Calculated properties

rhombohedral LiLa₂FeO₆ (space group R-3, No. 148), Be_Fe, substituted fraction x = 1/4; PBEsol (remark: not the ground state; doubtful: the cell isn't fully relaxed); total spin magnetic moment of the cell: 6.487 Bohr magnetons; maximum local spin moment: 2.206 Bohr magnetons
rhombohedral Sc₄Au₃Ge (space group R-3m, No. 166), neutral v_Au (next to 6 Au and 8 Sc), 32-atom host supercell; PBEsol; mean density of states in a window of roughly ±0.4 eV centred on EF: 0.909 states/eV per atom
LiNbO3-type ZnGeO₃, Co_Zn, substituted fraction x = 1/8; r2SCAN+rVV10; calculated largest energy gap near the Fermi level: 0.943 eV; calculated ε(lowest unoccupied) − ε(highest occupied): 0.943 eV
tetragonal Cu₉Zn₂Ge (space group P4/mmm, No. 123), Cd_Zn, substituted fraction x = 1/8; r2SCAN; substitutional energy: 0.66 eV
LaZrTe3 (space group C2/m), (110) surface, 7.8 Å film; r2SCAN; valence band maximum below the vacuum level: 4.58 eV
rhombohedral Rh₃Zn (space group R-3m, No. 166), In_Zn (site 2 of 2), substituted fraction x = 1/9; PET-OMAD-S (machine-learned potential); substitutional energy: 0.10 eV
hexagonal Ca₂Ag (space group P-62m, No. 189); r2SCAN+rVV10 (remark: doubtful: it includes the strain energy of another functional's geometry); formation energy: -0.19 eV atom⁻¹
tetragonal Nb₈Sn(110) slab (space group I4/mmm, No. 139), d_slab = 13.9 Å; HSE12; vacuum work function: 4.52 eV
orthorhombic Hf₃TaSiC (space group Aem2, No. 39); PBEsol; mean atomic volume: 15.7 Å^3/atom
monoclinic SrScCuTe₃(010) slab (space group P2₁/m, No. 11), d_slab = 6.3 Å; PBEsol; surface energy γ: 0.67 J m⁻²
Zn2SiF8 (space group C2/m), (010) surface, 9.7 Å film; PBEsol; surface energy γ: 0.45 J m⁻²
monoclinic MoP₂ (space group P2₁, No. 4); r2SCAN; mean density of states in a window of roughly ±0.4 eV centred on EF: 0.164 states/eV per atom
orthorhombic LaFeAl₄ (space group Pmma, No. 51); PBEsol+DMFT; largest persistent d-electron local moment in the paramagnet: 0.336 Bohr magnetons; largest instantaneous d-electron local moment: 1.699 Bohr magnetons; ratio of the quasiparticle effective mass to the band mass: 1.273
CoPt3Al4 (space group R3); PET-OMat-S (machine-learned potential); formation energy: -0.89 eV atom⁻¹
monoclinic SiSe₂ (space group P2₁/c, No. 14), Pd_Si (site 2 of 2), substituted fraction x = 1/8; PBEsol (remark: doubtful: it includes the strain energy of another functional's geometry); substitutional energy: 1.89 eV
CsCl-type IrAl, Ni_Ir, substituted fraction x = 1/16; HSE06 (remark: doubtful); mean density of states in a window of roughly ±0.4 eV centred on EF: 0.200 states/eV per atom
tetragonal BaSn₃ (space group I4/mmm, No. 139); MACE-MPA-0 (machine-learned potential); K0: 35 GPa
Ag2Al (space group P4/nmm), (110) surface, 8.1 Å film; HSE06 (remark: doubtful); mean density of states in a window of roughly ±0.2 eV centred on EF: 0.276 states/eV per atom
FePtNi, (100) film, about 8 Å thick (on the ordered crystal's own axes), with Co for the outermost Fe; PBEsol; mean density of states in a window of roughly ±0.2 eV centred on EF: 1.123 states/eV per atom; spin polarization P close to the Fermi level: -68.25 %; maximum local spin moment: 2.966 Bohr magnetons
trigonal CsCrVCl₆(11-20) slab (space group P312, No. 149), d_slab = 12.4 Å; r2SCAN; valence band maximum below the vacuum level: 5.29 eV
TiPt2S2Se4 (space group P-3m1), neutral S vacancy, 36-atom cell; rVV10; mean density of states in a window of roughly ±0.4 eV centred on EF: 0.403 states/eV per atom
tetragonal LaAgF₄(101) slab (space group P4/mmm, No. 123), d_slab = 6.6 Å; HISS; electron affinity: 2.42 eV
orthorhombic Pt₄NiCu₁₁ (space group Fmmm, No. 69), Mg_Cu (site 5 of 5), substituted fraction x = 1/22; SevenNet-0 (machine-learned potential); substitutional energy: -1.00 eV
YNiCuSi2 (space group I-4m2), (100) surface, 11.8 Å film; LDA (remark: doubtful: it includes the strain energy of another functional's geometry); surface energy γ: 2.08 J m⁻²